Compound; Space group; System; Functional; Remark; Result
HfTi2; No. 12; (100) face, t_film = 9.7 Å; BLYP; -; work function 3.26 eV
Au3Y3SeS5; No. 146; -; PBE; -; highest zone-centre vibration of the computed cell 292.7 cm⁻¹
Ti3SiO8; No. 71; -; r²SCAN; -; "hole mass (harmonic mean over directions) 1.832 m_e; energy of mixing from TiO2 and SiO2 in the P42/mnm structure 47.77 meV/atom"
ilmenite-type zinc metagermanate; No. 148; gallium dopant on a germanium site (GaGe), x_Ga = 25%; TASK; -; "computed widest gap near the Fermi level 3.573 eV; computed gap between filled and empty levels 0.000 eV"
HfO2; P42/nmc; (100) surface, 7.1 Å film; MACE-MPA-0 (machine-learned potential); -; surface energy 0.97 J/m²
Co2Ni3Cu; No. 8; -; MACE-MPA-0 (machine-learned potential); -; energy of formation 0.04 eV per atom
diamond cubic silicon; No. 227; (001) face, slab thickness 20.5 Å, H-passivated; LAK; -; electron affinity 3.68 eV
ordered Sn0.25Ge0.75Te0.25Se0.75; No. 6; -; rVV10; -; volume 27.2 Å³ per atom
MgAg3; -; (111) film, about 7 Å thick, with Ti for the outermost Mg; LDA; -; net moment 0.30 μB per atom
germanium disulfide-II; -; (110) face, t_film = 5.9 Å; HSE06; -; ionization potential 7.35 eV
ZrTi2N3; No. 71; (001) face, t_film = 13.9 Å; LDA; -; work function 3.71 eV
Ge3N4 (germanium nitride); No. 159; neutral hydrogen interstitial defect (H_i), supercell of 28 atoms, under nitrogen-rich conditions; r²SCAN+rVV10; doubtful: it includes the strain energy of another functional's geometry; defect formation energy 1.84 eV